Simulation summary

crystal & system & functional & remark & Pt-C distance in the transition state (breaking bond) [Å] & magnitude of the transition state's imaginary frequency (rigid slab) [cm-1] & net Bader charge on the adsorbate in the transition state [e] & zero-point correction to the forward barrier [eV] \\
\hline
the reaction Pt(CH3)3(Cp)* → Pt(CH3)3* + (Cp)* on Si-terminated PtSi(011) (axes b < a < c) precovered with 15.8 Si per nm² & 1.58 nm² cell & rev-vdW-DF2 & the search may have missed a lower arrangement of the layer; DFT didn't follow the whole path & 2.27 & 50 & -0.13 & -0.01 \\